Formula & System & Theory & Remark & Quadrupole coupling C_Q of ¹⁷O [MHz] & Field-gradient asymmetry η \\
\hline
InGaZnO$_4$ in the amorphous state & O atom (bonded to 1 In and 3 Zn; 3.00 Å from the defect) at an O vacancy holding two H (charge 0; as two H on metals; the missing O was bonded to 1 Ga and 3 Zn; nearest metals Zn at 1.7 Å, Zn at 1.9 Å, Zn at 2.5 Å, Ga at 3.1 Å and In at 3.4 Å) & r2SCAN & such values missed their lab check; a learned potential made the glass & -2.06 & 0.43 \\